Simulation summary

wurtzite AlN co-doped with Mg (25% of cation sites) and Ti (25% of cation sites), stress-free, one quasi-random Al24Mg12Ti12N48 cell, uniform polarization reversal through the layered hexagonal structure; DFT (PBEsol) (remark: not checked against measurements); ΔE between final and initial polarization states, E_final − E_initial, with dopants kept on their original sites: 8.6 meV per formula unit; Ps = ΔP/2 along the c axis: 113.2 μC cm⁻²
H2 adsorbed on the Ru(0001) surface precovered with 3.9 × 10^14 C2H5/cm², 1.02 nm² cell; RPBE//rev-vdW-DF2 (remark: the same calculation in rev-vdW-DF2 missed its lab check on clean surfaces; an adsorbed state may be short-lived; it may split as it lands); ΔE_ads relative to the clean surface (positive = weaker adsorption): 0.08 eV
amorphous SiO2 with 4.1 OH per nm², band of the antisymmetric C-H stretch of CH3 bonded to N (mixed with the antisymmetric C-H stretch of CH3 bonded to Si; the higher in wavenumber of 2 such; 2 modes per cell) at the reacting site after the step O-H* + SiMe3(NMe2) → O-SiMe2(NMe2)* + CH4, 1.5 nm² cell; DFT (PBEsol) (remark: one small patch, and a learned potential made the glass; the product may have lower forms); average bond length for the stretching mode: 1.102 angstrom
the reaction CH3CH(CH3)NH* → CH3CH(CH3)N* + H* on Al-terminated θ-CuAl2(001); RPBE//rev-vdW-DF2; Ea from the adsorbed reactant: 1.30 eV